Computed values

Q: What does r2SCAN-D4//ωB97X-D3(BJ) give for gaseous Sn(vinyl)4 (name: tetravinyltin) (remark: not checked against measurements; the ion is at best metastable)?
A: The EA_ad is -0.07 eV and the VDE (anion) is 1.01 eV.

Task: estimate the PBE0-D3(BJ)//ωB97X-D3(BJ) result for gaseous CF3COMe (name: 1,1,1-trifluoroacetone) (remark: this method's mean absolute error is over its lab check's limit).
Answer: EA_ad 0.27 eV

Task: estimate the PBE0-D3(BJ)//ωB97X-D3(BJ) result for gaseous SiH2(nPr) (name: dihydrido(propyl)silicon) (remark: this method's mean absolute error is over its lab check's limit).
Answer: EA_ad 1.12 eV

Task: estimate the PBE0-D3(BJ)//ωB97X-D3(BJ) result for gaseous GaI (name: gallium monoiodide) (remark: not checked against measurements).
Answer: EA_ad 0.56 eV

Q: What does ωB97M-V//ωB97X-D3(BJ) give for gaseous P(NCO)2 (name: bis(isocyanato)phosphorus) (remark: not checked against measurements)?
A: The EA_ad is 1.71 eV.

Task: estimate the B2GP-PLYP-D3(BJ)//ωB97X-D3(BJ) result for gaseous CrO(OH) (name: hydroxooxochromium) (remark: not checked against measurements).
Answer: EA_ad 1.11 eV

Q: What does CCSD(T)//ωB97X-D3(BJ) give for gaseous MoOCl (name: chlorooxomolybdenum) (remark: not checked against measurements; a ground state's spin is unsure)?
A: The EA_ad is 1.51 eV and the VDE (anion) is 1.51 eV.

Q: What does r2SCAN-D4//ωB97X-D3(BJ) give for gaseous MoMe3 (name: trimethylmolybdenum) (remark: not checked against measurements; a ground state's spin is unsure)?
A: The EA_ad is 0.15 eV and the VDE (anion) is 1.10 eV.

Task: estimate the r2SCAN-D4//ωB97X-D3(BJ) result for gaseous LuBr (name: lutetium monobromide) (remark: not checked against measurements; includes a large, rough spin-orbit shift; more diffuse functions might bind the anion more).
Answer: EA_ad 0.62 eV and VDE (anion) 0.64 eV

Task: estimate the PBE0-D3(BJ)//ωB97X-D3(BJ) result for gaseous La(SH)2 (name: bis(sulfanyl)lanthanum) (remark: not checked against measurements; a ground state's spin is unsure).
Answer: EA_ad 1.13 eV and VDE (anion) 1.22 eV

Q: What does B2GP-PLYP-D3(BJ)//ωB97X-D3(BJ) give for gaseous SeO (name: selenium monoxide)?
A: The EA_ad is 1.31 eV.

Task: estimate the CCSD(T)//ωB97X-D3(BJ) result for gaseous AlMeI2 (name: diiodo(methyl)aluminium) (remark: not checked against measurements).
Answer: EA_ad 1.21 eV and VDE (anion) 2.16 eV

Task: estimate the r2SCAN-D4//ωB97X-D3(BJ) result for gaseous tfac (name: the neutral radical of the trifluoroacetylacetonato ligand) (remark: this method's mean absolute error is over its lab check's limit).
Answer: EA_ad 3.43 eV

Task: estimate the ωB97M-V//ωB97X-D3(BJ) result for gaseous CH3S(O)CH2 (remark: not checked against measurements).
Answer: EA_ad 1.65 eV

Q: What does ωB97M-V//ωB97X-D3(BJ) give for gaseous InF(dmp) (name: (3-dimethylaminopropyl)fluoroindium) (remark: not checked against measurements)?
A: The EA_ad is 1.47 eV.

Q: What does ωB97M-V//ωB97X-D3(BJ) give for gaseous RuS3 (name: ruthenium trisulfide) (remark: not checked against measurements; the double hybrid and the other functionals disagree)?
A: The EA_ad is 3.12 eV.